{"compound": "SrHfSi3O9", "space_group": "P-6c2", "system": "same cell size and shape as BaHfSi3O9", "method": "SCAN", "theoretical bandgap energy [eV]": 5.02}
{"compound": "In3GaSe3S", "space_group": "P3m1", "system": "(0001) in-plane biaxial strain of +0.75%", "method": "PBE+D3(BJ)", "theoretical min. direct gap [eV]": 0.325}
{"compound": "Sr2HfTiO6", "space_group": "Amm2", "system": "ε_[010] = -3%, uniaxial", "method": "GGA-PBEsol", "maximum first-shell Sr–neighbour separation r_max [Å]": 3.122, "mean transverse strain ε_trans [%]": 0.808}
{"compound": "Sc2BiAlO6", "space_group": "R3", "method": "RPBE", "theoretical min. direct gap [eV]": 2.659}
{"compound": "Ti4CoNiCu2", "space_group": "P4mm", "method": "r²SCAN", "density of states within about 0.2 eV of the Fermi energy [states/eV per atom]": 0.726, "electron spin polarization in an energy window around EF [%]": -13.48, "largest single-site spin moment (m_max) [μ_B]": 1.514}
{"compound": "Zr3W3Al2C4", "space_group": "P-3m1", "method": "PET-OMat-S (machine-learned potential)", "elastic stiffness constant C44 [GPa]": 133.2}
{"compound": "HfZr2Nb2N5", "space_group": "R3m", "method": "r²SCAN", "a [Å]": 3.186, "lattice parameter c [Å]": 38.96, "theoretical density [g/cc]": 8.972, "average distance from each atom to its closest neighbor [Å]": 2.237}
{"compound": "GeSi2O6", "space_group": "C222", "system": "(001) in-plane biaxial strain of -1.5%", "method": "GGA-PBEsol", "theoretical min. direct gap [eV]": 4.401}